Calculated properties

DD-r²SCANH with spin-orbit coupling predicts that LuBiO4 (space group I-4m2) has a computed energy band gap of 3.19 eV.